Formula & Space group & Theory & Remark & Magnetic moment per atom [μB/atom] \\
\hline
triclinic Sm2SiO4(SeO4) & P-1, triclinic & r2SCAN+rVV10 & 4f moments left out & 0.00 \\
Ir3O7 & P42/mnm & r²SCAN & - & 0.00 \\
trigonal CaHf4Mo4Sn3B12 & P-3m1, trigonal & GGA-PBEsol & - & 0.00 \\
tetragonal ordered Cs0.5Rb0.5TlTe2 & I422, tetragonal & r2SCAN+rVV10 & - & 0.00 \\
trigonal Ni5MnO6 & P3_112, trigonal & r2SCAN+U & the magnetic order is undecided & 0.25 \\
olivine-type Ca2SiS4 & - & HSE & - & 0.00 \\
rhombohedral PtGa3Te & R-3m, rhombohedral & r2SCAN+D4 & - & 0.00 \\
orthorhombic Sr3PbMn4O10 & Pmn2_1, orthorhombic & r2SCAN+U & - & 0.00 \\